First-principles data

When beta-Y2Si2O7 in C2/m (+3% uniaxial strain along [001]) is calculated with r²SCAN, the calculated band gap is 5.53 eV.